DFT (r2SCAN) gives scandium nitride [P6_3/mmc, #194] (in the unit cell of YN) a mean distance to the nearest neighbour of 2.320 Å and a mean distance from the Sc site to its 5 nearest neighbours of 2.373 Å.

DFT (r2SCAN) predicts that Ta3 W2 [C2/m, #12] (in the unit cell of Nb2Ta3) has a mean distance to the nearest neighbour of 2.837 Å and a mean distance from the W site to its 8 nearest neighbours of 2.853 Å.